Simulation summary

Compound	Symmetry	System	experimental value	Functional	Remark	Result
SiH₄* → SiH₃* + H* on Rh(111) precovered with 4.0 Cl/nm²	-	1.01 nm² cell	-	r²SCAN+rVV10//rev-vdW-DF2	not checked against measurements; an adsorbed state may be short-lived; it may split as it lands; the slab's lower magnetic state isn't used	reaction energy relative to isolated adsorbed species, without coadsorbate interactions -2.14 eV
amorphous InGaZnO4 (cooled at 270 K/ps)	-	Zn atom (bonded to 4 O; 3.88 Å from the defect) at an O vacancy (charge +2; the missing O was bonded to 2 In and 1 Ga; nearest metals Ga at 1.9 Å, In at 2.4 Å, In at 2.6 Å, Ga at 3.5 Å and Ga at 3.5 Å)	-	LAK on r²SCAN geometries	such values missed their lab check; a learned potential made the glass	⁶⁷Zn quadrupole coupling C_Q (eQV_zz/h) -12.8 MHz
t-phase ZrO₂ (P42/nmc) with 12.5% Y (cation-site basis) and 3.12% compensating O vacancies (O-site basis)	-	clamped to the polar phase's (111) plane at +2% biaxial strain, in its own lowest orientation, one quasi-random Zr28Y4O62 cell	-	DFT (PBEsol)	not checked against measurements; the tetragonal cell is distorted, and is tetragonal only on average	mean high-frequency relative permittivity 5.34
NiAl (nickel monoaluminide)	#221	Zn diffusing by the vacancy mechanism, on Al's site, paired with a vacancy of Al	-	PBEsol on r²SCAN geometries	the same calculation in r2SCAN missed its lab check; an upper bound	Q at fixed vacancy concentration 1.99 eV
the gas-phase reaction In(OEt) → In + OEt	-	-	-	PBE0-D3(BJ)	not checked against measurements; spin-orbit coupling is treated only roughly	bond dissociation enthalpy (BDE) at 298 K 315.0 kJ mol⁻¹; ΔS_rxn at 298 K and 1 bar 124 J/(mol K)
Ru(0001), with a quarter layer of O in hcp hollows (2×2)	-	surface O atom (bonded to 3 Ru, and to Al of the adsorbate; 0.1 Å above the adsorbate-free surface's top heavy atom) beside intact adsorbed AlH3(NMe3), coverage 0.99 per nm²	-	PBEsol ΔSCF on r²SCAN+rVV10 geometries	its lab check passed, but had no case like this; at best metastable, as a reacted form is lower	O 1s core-level binding energy relative to EF (calibrated against one experimental peak) 530.67 eV
the gas-phase reaction Ir(acac)3 → Ir(acac)2(CH3) + CH3C(O)CHCO	-	acac: acetylacetonate	-	optB88-vdW//PBE0-D3(BJ)	not checked against measurements	reaction enthalpy at 298 K 210.0 kJ mol⁻¹
gas-phase reaction GaMe2(NEt2) → GaMe2(NHEt) + C2H4	-	-	-	PBE0-D3(BJ)	not checked against measurements	reaction enthalpy at 298 K 86.4 kJ mol⁻¹; ΔS_rxn at 298 K and 1 bar 173 J/(mol K)
I in place of one Ti atom 2.2 Å below the Ti(0001) surface	-	-	-	RPBE on rescaled rev-vdW-DF2 geometries	the same calculation in rev-vdW-DF2 missed its lab check on pure metals; magnetic, but relaxed without spin; reference state: magnetic, but relaxed without spin	segregation energy relative to the equivalent site 4.5 Å below the surface (negative if this site is favored) 0.58 eV
the aqueous equilibrium [HfF(OH)(H2O)5]²⁺ ⇌ [HfF(OH)2(H2O)4]⁺ + H⁺	-	-	-	ωB97M-V/C-PCM//B3LYP-D4 with no outer waters and a literature proton hydration energy	the same calculation in ωB97M-V/SMD missed its lab check	acid dissociation exponent at 25 °C -7.9
densified amorphous SiO2	-	one CH4 molecule, at one cell's lowest site, centred 2.45 Å from the nearest atom of the undisturbed glass, closest contact H to O 2.18 Å, at rest	-	r²SCAN+rVV10	the glass is a bond-switching model	overall charge on the molecule by Bader partitioning 0.01 e; maximum bond length in the molecule 1.094 Å; maximum displacement d_max of any glass atom 0.39 Å; strain energy of the glass network 0.24 eV
Al substituting for Cu at the (112)[1-10] symmetric tilt grain boundary in θ-CuAl2	-	one antisite atom per 0.83 nm²	-	RPBE	not checked against measurements	segregation energy at the most stable site, relative to a substitutional site in bulk CuAl₂ (negative = favorable segregation) -0.12 eV
bare, unpassivated (110) RuAl	-	surface Al atom (bonded to 6 Ru and 3 Al, and to 2 C of the adsorbate; 0.3 Å below the adsorbate-free surface's top heavy atom) beside reacted HfCp(NMe2)3 (split into C11H22HfN3 (on Al and Ru) and H (on Ru)), coverage 1.00 per nm²	-	PBEsol ΔSCF on r²SCAN+rVV10 geometries	its lab check passed, but had no case like this; its calibration, in a metal, may not carry over; other products may be lower	Al 2p3/2 core-level binding energy relative to EF (calibrated against one experimental peak) 71.97 eV
gas-phase reaction Se(OEt)2 → Se(OH)(OEt) + C2H4	-	-	-	transition-state theory on r²SCAN-D4//PBE0-D3(BJ)	not checked against measurements	log10[k∞(200 °C)/s⁻¹] -9.9; log10[k∞(300 °C)/s⁻¹] -5.7; log10[k∞(400 °C)/s⁻¹] -2.7
gas-phase formation of Ni(CH₂CHCH₂)Cl and CH₃CHCH₂ from Ni(CH₂CHCH₂)₂ and HCl by protonolysis	-	-	-	PBE0-D3(BJ)//ωB97X-D3(BJ)	the same calculation in ωB97M-V missed its lab check on activation energies	enthalpy of the singlet transition state relative to the separated reactants at 298 K 26.8 kJ mol⁻¹
wurtzite Al0.67Sc0.33N with Zn on 12.5% of the cation sites and compensating vacancies on 4.17% of the N sites	-	stress-free, one quasi-random Al26Sc16Zn6N46 cell	-	r²SCAN+rVV10	not checked against measurements	unit-cell parameter a 3.311 Å; c-axis lattice constant 4.945 Å
aniline adsorbed on a free sheet of graphene	-	coverage 0.77 per nm², intact	-	r²SCAN+rVV10	-	q_ads (Bader, net) 0.02 e; adsorbate-induced work-function shift, Δφ 0.26 eV
wet chemical oxidation of the Ge-Si bond in SiGe (cluster model GeH(SiH₃)₂-SiH₃) by HO₂⁻ in water	-	3 further explicit waters, etchant at 1 mol/L, multistep oxidation	-	ωB97M-V/SMD//B3LYP-D4	this method missed its lab check; no saddle was found, so a constrained structure stands in for it	electronic energy of TS2 (Ge-Si bond cleavage) relative to the separated reactants -39.1 kJ mol⁻¹
second transition state in the aqueous cleavage of the Si-N bond of Si(OSi(OH)3)(OH)2-NHSiH3 (a cluster model of nitride with silica on it) by OH⁻	-	3 further explicit waters, etchant at 1 mol/L, associative path; at this point: H transfer	-	B3LYP-D4/C-PCM	-	internuclear distance of the scissile Si–N bond to the leaving group 1.918 Å; imaginary-mode frequency νi (magnitude) 1079 1/cm
dirhodium trioxide(II)	-	-	Rh2O3 (phase not stated): formation enthalpy -0.794 eV/atom (298 K)	rev-vdW-DF2	not checked against measurements	enthalpy of formation -0.8 eV/atom
Si(100)-(2×1), with one Cl on each dimer atom	-	etch step (*Si)2(*SiCl)Si• + CCl4(g) → (*Si)2(*SiCl)SiCl + CCl3(g) (the dangling bond taking Cl from CCl4), 1.18 nm² cell	-	RPBE//r²SCAN+rVV10	r2SCAN+rVV10 missed its lab check on barriers; no saddle was found; semilocal DFT tends to lower or remove radicals' barriers	overall activation barrier including desorption (largest uphill energy difference from any state to a later one) 0.00 eV
the gas-phase reaction GaMe2(NiPr2) → GaMe2 + NiPr2	-	-	-	a collision-limit estimate on ωB97M(2)//PBE0-D3(BJ)	not checked against measurements	upper limit of log10 k∞ (k∞ in s⁻¹) at 200 °C -17.0; upper limit of log10 k∞ (k∞ in s⁻¹) at 300 °C -10.6; upper limit of log10 k∞ (k∞ in s⁻¹) at 400 °C -6.1
aqueous cleavage of the Si-O bond of Si(CH2Cl)(OH)2-OSiH3 (a cluster model of a low-k film or a silane's monolayer) by HF with H3O⁺	-	3 further explicit waters, etchant at 1 mol/L, its parts already together, associative path	-	r²SCAN-D4/SMD//B3LYP-D4	this method missed its lab check; the change with temperature is unreliable	decadic logarithm of the Eyring–Polanyi rate per bond in s⁻¹ at 80 °C with the pre-formed etchant complex at 1 mol dm⁻³ 1.6
Ni-doped monoclinic ZrO₂ (P21/c) with Ni on 9.38% of cation sites and charge-compensating vacancies on 4.69% of O sites	-	stress-free, one quasi-random Zr29Ni3O61 cell	-	r²SCAN+rVV10	-	monoclinic angle β 99.3 deg; crystal volume per cation-sublattice site 34.82 Å³; total magnetization of the cell, spin only, initialized ferromagnetically 6 μ_B